Au$_3$InGa$_2$O$_6$ in P6$_3$/mcm, temperature: 300, grain: 50 by Boltzmann equation in PET-MAD, on a structure that the potential relaxed and DFT didn't -> share of the lattice thermal conductivity that is tunnelling between modes at 300 K by the Boltzmann equation in a learned potential 2.48 %, share of the heat-carrying phonons' scattering that is by four-phonon collisions at 300 K by the Boltzmann equation in a learned potential 9.1 %, free path beyond which half of the heat is carried at 300 K by the Boltzmann equation in a learned potential 96.9 nm, lattice thermal conductivity along a at 300 K by the Boltzmann equation in a learned potential 11.54 W/(m K), lattice thermal conductivity along b at 300 K by the Boltzmann equation in a learned potential 11.54 W/(m K), lattice thermal conductivity along c at 300 K by the Boltzmann equation in a learned potential 20.72 W/(m K)
Ag$_2$CdO$_4$ in I4$_1$/amd by r²SCAN -> net magnetic moment 0.00 μB/atom
Cu$_3$TaTe$_4$ in P$\bar{4}$3m, temperature: 300 by Boltzmann equation in r²SCAN -> mean lattice thermal conductivity at 300 K by the Boltzmann equation in r2SCAN 4.43 W/(m K), lattice thermal conductivity in its worst direction at 300 K by the Boltzmann equation in r2SCAN 4.43 W/(m K), ratio of the best direction's lattice thermal conductivity to the worst's at 300 K by the Boltzmann equation in r2SCAN 1.00, mean width of the phonons, as a share of their frequency, in r2SCAN at 300 K 1.3 %, share of the lattice thermal conductivity that is tunnelling between modes at 300 K by the Boltzmann equation in r2SCAN 0.98 %
Sc$_5$ZrN$_4$ in C2/m by r²SCAN -> bulk modulus 150 GPa
Ca$_3$HfAs$_2$F$_4$ in P$\bar{3}$m1 by HSE06 -> calculated least direct gap 1.14 eV, calculated band gap with spin-orbit coupling 0.00 eV
Ti$_2$Fe$_7$Al$_2$Si in Immm by r²SCAN -> bulk modulus 186 GPa
LiMgTi$_2$TaC$_2$O$_3$ (01$\bar{1}$3) in P3m1 by r²SCAN -> surface energy 1.33 J/m2
RhTe2 in P-3m1 by LDA -> shear modulus 28 GPa, Young's modulus 74 GPa